| crystal | space group | method | computed band gap [eV] | experiment |
|---|---|---|---|---|
| ordered Hg0.75Zn0.25F | P21/c, no. 14 | DD-RSH-CAM with spin-orbit coupling | 2.67 | - |
| Ca3Lu4O9 | C2/m, no. 12 | HSE06 | 4.87 | - |
| Hf7Pd35Te12 | Cmmm, no. 65 | r2SCAN | 0.00 | - |
| Cu12Hg5Sn6BPSe18S5 | P1, no. 1 | r²SCANh | 0.41 | - |
| Ra2MgH2O2 | I4/mmm, no. 139 | HSE06 | 4.01 | - |
| Rb2Ra2Mn3TeO12 | P-3m1, no. 164 | r²SCAN+U | 2.92 | - |
| Sr2Bi3FeO12 | C2/m, no. 12 | HSE06 | 2.81 | - |
| Cs7AsTe2 | P21/m, no. 11 | HSE06 | 1.01 | - |
| Y4In2Se7 | P21/m | G0W0 with spin-orbit coupling | 1.59 | - |
| ordered HgTe0.5S0.5 | I-42d, no. 122 | HSE06 | 0.00 | - |
| La2GaN2 | P21/m | r2SCAN | 0.00 | - |
| Al23SnB8N32 | P1, no. 1 | HSE06 | 1.83 | - |
| Mg4MnRh6P6 | Im-3m, no. 229 | PBEsol | 0.00 | - |
| Hf26O49Se3 | P1, no. 1 | HSE06 | 3.45 | - |
| GaAl5O9 | C2/m | HSE06 | 5.99 | - |
| alpha-HfW2O8 | - | PBEsol | 3.87 | - |
| alpha-AgGaO2 | R-3m | HSE06 | 2.02 | band gap 2.38 eV (α, delafossite) |
| AgCuGaBS4 | P2221, no. 17 | HSE06 | 2.83 | - |
| CaPdAs | I41md, no. 109 | HSE06 | 0.00 | - |
| CsMn2Se3 | Cmcm | HSE06 | 0.00 | - |
| FeSn22SbO48 | Cmm2 | HSE06 | 2.83 | - |
| TiWFe2Os2Al2 | I-42d, no. 122 | HSE06 | 0.61 | - |
| Ca2HfO3 | P63/mmc, no. 194 | r2SCAN | 0.47 | - |
| Ag2WO4 | Pnnm, no. 58 | r2SCAN | 1.87 | Ag2WO4 (β): optical gap 2.93 eV (powder, UV-vis diffuse reflectance) |